First-principles data

ωB97M-V/SMD//B3LYP-D4 gives the aqueous cleavage of the Si-H bond of Si(OH)2F-H by F⁻ (3 further explicit waters, etchant at 1 mol/L, associative path) (remark: this method missed its lab check; the change with temperature is unreliable) a free energy of activation ΔG_act (80 °C, max. rise from reactants or any prior minimum) of 86.0 kJ/mol and a log10 k (Eyring, per bond, k in s⁻¹, 80 °C, 1 M etchant) of 0.1.